TiRh$_{2}$Al$_{3}$ (P4/mmm, tetragonal), (001) biaxial strain, ε = +1.5% / r2SCAN / lattice constant a 2.990 Å / lattice constant c 9.643 Å / density 6.445 g/cm³ / mean distance to the nearest neighbour 2.618 Å / shortest distance from Ti to its first shell of neighbours 2.815 Å / longest distance from Ti to its first shell of neighbours 2.990 Å
Ba$_{4}$N$_{2}$FBr (R-3m, rhombohedral) / PBEsol / elastic constant C13 32.71 GPa / elastic constant C33 77.08 GPa / elastic constant C44 21.75 GPa / Poisson's ratio (Hill average) 0.304 / longitudinal speed of sound in a polycrystal 3.700 km/s / transverse speed of sound in a polycrystal 1.962 km/s
MoCu$_{2}$ (Fd-3m, cubic), fixed MoNi$_{2}$ cell / r2SCAN / mean distance to the nearest neighbour 2.465 Å / mean distance from the Cu site to its 6 nearest neighbours 2.331 Å
PbB$_{2}$Se$_{4}$ (I422, tetragonal) / PBEsol / volume 21.5 Å³ per atom
Sn$_{4}$Ge$_{3}$Si$_{3}$ (Imm2, orthorhombic) / PBEsol / density of states within about 0.2 eV of the Fermi level 0.067 states/eV per atom
MoW$_{3}$ (Immm, orthorhombic) / SevenNet-l3i5 (machine-learned potential) (remark: without LO-TO splitting) / highest zone-center phonon frequency 214 cm⁻¹
CsCl-type NiMn, uniaxial ε_[111] = +4.5%, ε$_{⊥}$ = 0 / r2SCAN / net magnetic moment 2.44 μB per atom
YHf$_{2}$Rh$_{3}$ (P4/mmm, tetragonal) / PBEsol / lowest optical phonon at the zone centre (negative if imaginary) 54.07 cm⁻¹